Simulation summary

crystal  case  theory  remark  result
clean (-111) face of HfO2 in the monoclinic phase  C atom (bonded to H, 2 C and Hf; one of 5 alike) of intact adsorbed HfCp(NMe2)3, coverage 0.76 per nm²  HSE06 ΔSCF on r2SCAN+rVV10 geometries  its lab check passed, but had no case like this  core-level C 1s binding energy (from the vacuum level of the adsorbate-free surface, calibrated to one measured line) 289.83 eV
amorphous SiO2 with 4.1 OH per nm²  C atom (in C12H14Hf; bonded to 3 H and C; one of 2 alike) of the adsorbed product of the step O-H* + O-Hf(MeCp)2(OMe)* → (O)2Hf(MeCp)2* + MeOH (earlier: Hf(MeCp)2Me(OMe) binds at O-H and loses Me as CH4), coverage 0.69 per nm²  HSE06 ΔSCF on r2SCAN+rVV10 geometries  its lab check passed, but had no case like this; one small patch, and a learned potential made the glass; the surface is metastable, as it has a lower form; the product may have lower forms  core-level C 1s binding energy (from the vacuum level of the adsorbate-free surface, calibrated to one measured line) 290.70 eV
clean (110) surface of tungsten  C atom (in CO; bonded to O, and to 3 W of the surface) of reacted Mo(CO)6 (split into C5MoO5 (on W) and CO (on W)), coverage 0.88 per nm²  PBEsol ΔSCF on r2SCAN+rVV10 geometries  its lab check passed, but had no case like this; other products may be lower  core-level C 1s binding energy (from the Fermi level, calibrated to one measured line) 285.38 eV
clean (111) surface of copper  C atom (bonded to H, 2 C and Mg; one of 4 alike) of intact adsorbed MgCp2, coverage 1.14 per nm²  RPBE ΔSCF on r2SCAN+rVV10 geometries  its lab check passed, but had no case like this; partly dissociated, with a bond stretched by over 18%; at best metastable, as a reacted form is lower  core-level C 1s binding energy (from the Fermi level, calibrated to one measured line) 284.06 eV